DFT results

When a (001)-oriented surface of monoclinic HfO2 in P21/c (film 5.3 angstroms in thickness) is calculated with DFT (r2SCAN), the ionization potential is 7.38 eV.
Experimentally, SnS2 (P-3m1) has an ionisation energy of 6.44 eV (single crystal, 300 K, slight surface contamination, possible band bending, XPS). When a two-dimensional structure of 2H-SnS2 (layer count 3) is calculated with PBE0@PBE, the ionization potential is 7.62 eV.
We ran hybrid DFT (HSE06) on a (100)-oriented surface of CrNbO4 in I-4m2 (film 7.7 angstroms in thickness) (remark: doubtful: this k-mesh is coarse for a metal) and found that its ionization potential is 6.86 eV.
We ran DFT (PBEsol) on a (11-20)-oriented surface of AgGaNBr in R3m (film 8.3 angstroms in thickness) and found that its ionization potential is 6.22 eV.
In the lab, SnO2 (P42/mnm) shows an ionisation energy of 8.6 eV. We ran DFT (LDA) on the (110) surface of rutile SnO2 in P42/mnm (13.5 Å film) and found that its ionization potential is 7.72 eV.
We ran WC on a (11-20)-oriented surface of ordered Cd0.5Zn0.5Se in R3m (film 6.2 angstroms in thickness) and found that its ionization potential is 5.69 eV.
When a (100)-oriented surface of TlGaSe2 in I4/mcm (film 11.7 angstroms in thickness) is calculated with DFT (r2SCAN), the ionization potential is 5.72 eV.
When the (100) surface of KC in Immm (4.7 Å film) is calculated with PBE+D3(BJ), the ionization potential is 3.59 eV.